First-principles data

Crystal; System; Method; Remark; Result
2H-WSe2; point defect Te_Se; HSE; -; only stable charge 0.00 e
cation–anion codoped Pca2₁ ZrO2 (Y on 3.12% of cation sites, F on 1.56% of anion sites); zero stress, single Zr31YO63F SQS cell, homogeneous polarization switching with polar and spacer layers interchanged; DFT-LDA; "the same calculation in r2SCAN+rVV10 missed its lab check; real films switch at far lower fields"; "intrinsic coercive field from the path's steepest slope (forward) 10.1 MV/cm; intrinsic coercive field from the path's steepest slope (backward) 8.7 MV/cm"
bare Pt(111) vs. a-HfO2 (6.7 OH/nm²); "initial uptake of tetrakis(dimethylamido)hafnium after the inhibitor butanethiol (100 Pa; a full layer wherever it stays), at 10 Pa precursor"; transition-state theory on r²SCAN+rVV10 (no better than guessing on published processes); "this method missed its lab check on sticking probabilities; first steps on ideal surfaces, not a film's selectivity; one patch of a glass that a learned potential made; the limits are for a further step that takes 1 s or no time; this approach missed its lab check on selectivity; uptake on HfO2 may be too low; uptake on Pt(111) is rough"; "lower limit of log10 of the uptake rate on Pt(111) over that on HfO2 (150 °C) -32.2; lower limit of log10 of the uptake rate on Pt(111) over that on HfO2 (250 °C) -28.0; upper limit of log10 of the uptake rate on Pt(111) over that on HfO2 (150 °C) -27.8; upper limit of log10 of the uptake rate on Pt(111) over that on HfO2 (250 °C) -22.3"
gas-phase dissociative ionization e⁻ + Nb(NtBu)F2 → Nb(NtBu)F + F⁺ + 2 e⁻; -; B2GP-PLYP-D3(BJ)//ωB97X-D3(BJ); not checked against measurements; thermochemical threshold energy at 0 K 23.81 eV
reaction CFCl3(g) + e⁻ → CFCl2(g) + Cl⁻(g); -; r²SCAN-D4//ωB97X-D3(BJ); not checked against measurements; thermochemical threshold energy at 0 K -0.54 eV
wurtzite Al0.67Sc0.33N with Y on 8.33% of the cation sites; (0001) film at -3% biaxial strain, one quasi-random Al28Sc16Y4N48 cell; r²SCAN+rVV10; this method missed its lab check; electromechanical coupling kt² 9.7 %
gas-phase reaction Ta(NEt)(OMe)3 → Ta(NEt)(OMe)2 + OMe; -; a collision-limit estimate on CCSD(T)//PBE0-D3(BJ); not checked against measurements; "log10 of an upper bound on the high-pressure rate constant in s⁻¹ (200 °C) -33.0; log10 of an upper bound on the high-pressure rate constant in s⁻¹ (300 °C) -23.8; log10 of an upper bound on the high-pressure rate constant in s⁻¹ (400 °C) -17.3"
gas-phase reaction AlBr2 → AlBr + Br; -; r²SCAN-D4//PBE0-D3(BJ); not checked against measurements; bond dissociation enthalpy at 298 K 263.4 kJ/mol
Cl* + Si2H6* → HCl* + SiH3SiH2* on Si-terminated CoSi2(111); -; harmonic transition-state theory on optB88-vdW//rev-vdW-DF2; "the same calculation in rev-vdW-DF2 missed its lab check on barriers; a bond is so stretched that an adsorbate may be little more than its pieces; DFT didn't follow the whole path"; log10 of the backward rate constant in s⁻¹ (300 °C, per site at unit coverages) 3.6
COH* → CO* + H* on the Al-terminated Al3Ti(110) surface; -; harmonic transition-state theory on optB88-vdW//rev-vdW-DF2; the same calculation in rev-vdW-DF2 missed its lab check on barriers; "log10 of the forward rate constant in s⁻¹ (200 °C) 7.0; log10 of the forward rate constant in s⁻¹ (300 °C) 8.0; log10 of the forward rate constant in s⁻¹ (400 °C) 8.7; log10 of the backward rate constant in s⁻¹ (300 °C, per site at unit coverages) -0.2"
polar orthorhombic (Pca21) Hf0.5Zr0.5O2 with Gd on 6.25% of the cation sites and Ta on 6.25% of the cation sites; stress-free, one quasi-random Hf14Zr14Gd2Ta2O64 cell, uniform polarization reversal with the polar and spacer layers swapping roles; HSE06 on r²SCAN+rVV10 geometries; "another path to the same state is lower; 4f levels left out"; calculated band gap (at the transition state) 5.79 eV
amorphous InGaZnO4 (cooled at 270 K/ps); 24 Ga atoms, defect-free, quenched sample 5; r²SCAN; "not checked against measurements; a learned potential made the glass"; "mean initial-state Ga 1s binding-energy shift (of the 16 bonded to 4 O, relative to the mean of all) 0.01 eV; mean initial-state Ga 1s binding-energy shift (of the 8 bonded to 5 O, relative to the mean of all) -0.02 eV"